zinc-blende GaAs, +4.5% axial strain in the [110] direction by GGA-PBE -> ρ_calc 4.935 g/cm3, average nearest-neighbor distance 2.491 Å, distance from arsenic to the closest atom in its first coordination shell 2.491 Å, maximum first-shell bond length around arsenic 2.532 Å, ⟨ε_⊥⟩ -0.940 %; vs measured: unstrained GaAs (F-43m): density = 5.32 g/cm³ (semi-insulating)